Q: What does r2SCAN give for Tl2CdSnTe4 [I-42m]?
A: The refractive index for light polarized perpendicular to the c axis is 3.363 and the refractive index for polarisation parallel to the c-axis is 3.529.

Task: estimate the r2SCAN result for Ba$_{5}$B$_{3}$O$_{9}$F [Pnma].
Answer: root-mean-square displacement of Ba along one axis at 298 K 0.099 Å, root-mean-square displacement of B along one axis at 298 K 0.093 Å, root-mean-square displacement of O along one axis at 298 K 0.117 Å and root-mean-square displacement of F along one axis at 298 K 0.144 Å

Q: What does r2SCAN with spin–orbit coupling give for electrons in RbPrS2 [R-3m]?
A: The S (600 K, doping 1e+18 cm⁻³) is -627 uV/K, the S (600 K, doping 1e+19 cm⁻³) is -429 uV/K, the S (600 K, doping 1e+20 cm⁻³) is -237 uV/K and the S (600 K, doping 1e+21 cm⁻³) is -84 uV/K.

Q: What does r2SCAN give for PdCaSeO$_{6}$ [P312]?
A: The gravimetric heat capacity at constant volume (298 K) is 0.496 kJ/(kg K).

Q: What does r2SCAN give for RuAlSrO$_{6}$ [P312] (at 600 kelvin)?
A: The 100 × F$_{cubic}$/F$_{harmonic}$ at classical thermal displacements is 23, the percent of heat-carrying phonon scattering due to four-phonon processes is 13 and the coherences' conductivity κ$_{C}$ as a percentage of total lattice thermal conductivity is 25.

Task: estimate the r2SCAN result for Ga$_{2}$NiSc [Cmcm].
Answer: T$_{c}$ using a Morel–Anderson pseudopotential μ* of 0.10 0.00 K and T$_{c}$ using a Morel–Anderson pseudopotential μ* of 0.16 0.00 K

Task: estimate the r2SCAN+rVV10 result for CoK$_{6}$S$_{4}$ [P6$_{3}$mc] (at 300 kelvin).
Answer: cutoff frequency for 50% of the phonon heat transport in 100 nm grains 40 cm-1 and cutoff frequency for 90% of the phonon heat transport in 100 nm grains 118 cm-1

Q: What does r2SCAN give for ZnP [P-1] (at 300 K)?
A: The a-axis lattice thermal conductivity is 7.7 W/(m K), the lattice thermal conductivity κ$_{l}$ in the b direction is 9.3 W/(m K) and the lattice part of the thermal conductivity along c is 3.5 W/(m K).